Calculated properties

PBEsol gives Ga2AlN3 (space group Cm, #8) (ε_biax = +1.5% in the (001) plane, all other strains zero) an electron effective mass of 0.20 electron masses.
PBE predicts that a nanosheet of GaN has an electron effective mass of 0.24 electron masses.
rev-vdW-DF2 gives ordered W0.5Mo0.5S2 (space group Pmma, #51) an electron effective mass of 0.62 electron masses.
PBEsol gives InGa2AlS6 (space group R3, #146) an electron effective mass of 0.10 electron masses.